According to DFT-HSE06, 4H-silicon carbide (space group P6$_{3}$mc) (+3% shear strain between [1-100] and [11-20]) has an average nearest-neighbor distance ⟨d$_{NN}$⟩ of 1.870 angstrom, a shortest center-to-vertex distance in the Si coordination polyhedron of 1.869 angstrom and a first-shell Si bond distance (max.) of 1.892 angstrom.

According to DFT-r2SCAN, S$_{6}$SeSn$_{7}$ (space group R-3) (on the lattice of Pb7S6Se) has an average nearest-neighbor distance ⟨d$_{NN}$⟩ of 2.729 angstrom and a mean bond length between the Sn site and its 6 nearest neighbours of 3.010 angstrom.

At the DFT-r2SCAN level, HgMg$_{3}$S$_{3}$Te (space group R3m) (on the lattice of HgCd3S3Te) shows an average nearest-neighbor distance ⟨d$_{NN}$⟩ of 2.577 angstrom and a mean bond length between the Mg site and its 4 nearest neighbours of 2.591 angstrom.

According to DFT-r2SCAN, Fe2Co5Ni3 (space group P3m1) (on the lattice of Ru2Co5Ni3) has an average nearest-neighbor distance ⟨d$_{NN}$⟩ of 2.490 angstrom and a mean bond length between the Fe site and its 12 nearest neighbours of 2.554 angstrom.

At the DFT-HSE06 level, La$_{2}$Sn$_{2}$O$_{7}$ (lanthanum stannate) (space group Fd-3m) (+0.75% shear strain between [001] and [110]) shows an average nearest-neighbor distance ⟨d$_{NN}$⟩ of 2.140 angstrom, a shortest center-to-vertex distance in the La coordination polyhedron of 2.314 angstrom and a first-shell La bond distance (max.) of 2.633 angstrom.

According to DFT-r2SCAN, AuNi (space group R-3m) (on the lattice of PdAu) has an average nearest-neighbor distance ⟨d$_{NN}$⟩ of 2.830 angstrom and a mean bond length between the Ni site and its 12 nearest neighbours of 2.843 angstrom.

At the DFT-r2SCAN level, In$_{5}$N$_{2}$Sb$_{3}$ (space group Imm2) (+1.6% uniaxial strain along [010], other dimensions held) shows an average nearest-neighbor distance ⟨d$_{NN}$⟩ of 2.506 angstrom, a shortest center-to-vertex distance in the N coordination polyhedron of 2.141 angstrom and a first-shell N bond distance (max.) of 2.265 angstrom.

According to DFT-r2SCAN, V2CSb (space group P63/mmc) (+4.5% biaxial strain in the (0001) plane, other dimensions held) has an average nearest-neighbor distance ⟨d$_{NN}$⟩ of 2.317 angstrom, a shortest center-to-vertex distance in the V coordination polyhedron of 2.116 angstrom and a first-shell V bond distance (max.) of 2.116 angstrom.

According to DFT-PBEsol, La$_{3}$LuRu$_{4}$Sn$_{2}$ (space group Amm2) (on the lattice of La3LuNi4Sn2) has an average nearest-neighbor distance ⟨d$_{NN}$⟩ of 2.705 angstrom and an average first-shell bond length around the Ru site of 2.838 angstrom.

According to DFT-PBEsol, CoCuIrRh (space group P3m1) (spins up-up-down-down) has an average nearest-neighbor distance ⟨d$_{NN}$⟩ of 2.556 angstrom.

At the DFT-PBEsol level, KNbS3 (space group Amm2) (-3.6% uniaxial strain along [001], other dimensions held) shows an average nearest-neighbor distance ⟨d$_{NN}$⟩ of 2.457 angstrom and a first-shell Nb bond distance (max.) of 2.412 angstrom.

According to DFT-PBEsol, NpAsS (space group P4/nmm) (+1.5% biaxial strain in the (001) plane, other dimensions held) has an average nearest-neighbor distance ⟨d$_{NN}$⟩ of 2.733 angstrom, a shortest center-to-vertex distance in the S coordination polyhedron of 2.736 angstrom and a first-shell S bond distance (max.) of 2.775 angstrom.